Within a mean-field microkinetic model on optB88-vdW//rev-vdW-DF2 (worse than guessing on published processes), AB-type thermal ALD of Rh on Rh(211) (A = [RhCl(PF3)2]2, B = H2O) (doses: 10 Pa for 2 s then 100 Pa for 10 s, with 5 s purges) (remark: this model missed its lab check; every site acts as a step edge in the model; saturation is unsure, as dense layers rebuild the surface; no growth of Rh, with solid RhO2 favoured; that may be false, as this functional puts deposition too far uphill) is found to have a net number of Rh atoms deposited per unit area per cycle at 200 °C of 0.00 atoms/nm².